Calculated properties

Task: estimate the DFT (PBEsol) result for TiCoSi (space group P-62m).
Answer: lattice constant a 5.956 Å, lattice constant c 3.681 Å, density 5.943 g/cm³, mean distance to the nearest neighbour 2.390 Å, shortest distance from Si to its first shell of neighbours 2.305 Å and longest distance from Si to its first shell of neighbours 2.591 Å

Q: What does DFT (PBEsol) give for defect chalcopyrite HgGa2Te4?
A: The lattice constant a is 6.089 Å, the lattice constant c is 11.80 Å, the density is 6.458 g/cm³ and the mean distance to the nearest neighbour is 2.662 Å.
Measurements on it find a = 6.025 Å (tetragonal defect chalcopyrite type) and a density of 6.42 g/cm³ (tetragonal defect chalcopyrite type, directly measured density).

Q: What does DFT (PBE) give for monoclinic Fe-Co-Pt compound Fe3Co2Pt (space group P2/m)?
A: The lattice constant a is 2.589 Å, the lattice constant b is 3.832 Å, the lattice constant c is 7.567 Å, the density is 10.76 g/cm³, the mean distance to the nearest neighbour is 2.449 Å and the β of the conventional cell is 98.89 °.

Q: What does DFT (PBEsol) give for orthorhombic gold scandium tin oxide AuScSn2O6 (space group Pmm2) (P = 7.5 GPa)?
A: The lattice constant a is 3.887 Å, the lattice constant b is 7.991 Å, the lattice constant c is 3.984 Å, the density is 7.721 g/cm³, the mean distance to the nearest neighbour is 2.030 Å and the shortest distance from Au to its first shell of neighbours is 2.264 Å.

Q: What does DFT-LDA give for orthorhombic Rh-Co compound RhCo (space group Cmmm)?
A: The lattice constant a is 2.627 Å, the lattice constant b is 4.377 Å, the lattice constant c is 4.228 Å, the density is 11.05 g/cm³, the mean distance to the nearest neighbour is 2.489 Å and the shortest distance from Rh to another atom is 2.489 Å.

Task: estimate the DFT (PBEsol) result for ZrWO5 (space group I4mm).
Answer: lattice constant a 5.298 Å, lattice constant c 9.717 Å, density 4.323 g/cm³, mean distance to the nearest neighbour 1.871 Å, shortest distance from Zr to its first shell of neighbours 2.013 Å and longest distance from Zr to its first shell of neighbours 2.022 Å

Task: estimate the rVV10 result for trigonal ScGe2GaTe5 (space group P3m1).
Answer: lattice constant a 4.182 Å, lattice constant c 17.61 Å, density 5.591 g/cm³ and mean distance to the nearest neighbour 2.874 Å

Task: estimate the r2SCAN meta-GGA result for TaNbO5 (space group C2/m) (at 2 GPa).
Answer: lattice constant a 7.656 Å, lattice constant b 7.702 Å, lattice constant c 6.806 Å, density 6.117 g/cm³, mean distance to the nearest neighbour 1.922 Å and shortest distance from O to its first shell of neighbours 1.881 Å